Simulation summary

SOGGA predicts that the (10-10) surface of TaCo3 [P63/mmc] (8.8 Å film) (remark: doubtful: it includes the strain energy of another functional's geometry) has a surface energy σ of 3.33 J/m2.

r2SCAN gives the (010) facet of GaAl4P4As [Cm, no. 8] (7.8 Å thin film) a surface energy σ of 0.96 J/m2.